First-principles data

formula, symmetry, case, functional, remark, result
diamond-cubic Ge, Fd-3m, "P_Ge, charge +1, no free-carrier scattering, 1e20 defects/cm³", PBEsol (partly with r²SCAN force constants) + T-matrix and Boltzmann transport, the same calculation in r2SCAN missed its lab check on dopants that give free carriers; the host's gap nearly or wholly closes in this functional, κ_lat at 300 K with the defects modeled as pure mass disorder 46.3 W/m-K; phonon thermal conductivity at 300 K with defect-induced force-constant changes but no mass difference 46.9 W/m-K
acetylacetone (enol) adsorbed on bare TiN(100), -, "coverage 0.86 per nm², intact", rev-vdW-DF2, -, "min. d(O–Ti), adsorbate O to surface Ti 2.01 Å"
a 5-atom Ag cluster on Mo(110), -, unreacted with the surface, RPBE, the same calculation in r2SCAN+rVV10 missed its lab check, energy of the heaped or upright form less the flat-lying form 0.78 eV
"reaction intermediate of TiF4 + AlCl3 → TiClF3 + AlCl2F (ligand exchange, gas phase)", -, "singlet, with both the old and the new bonds", ωB97X-D3(BJ), -, Al–F distance (bond formed in the reaction) 1.75 Å; Al-F Mayer bond order (bond formed by the reaction) 0.74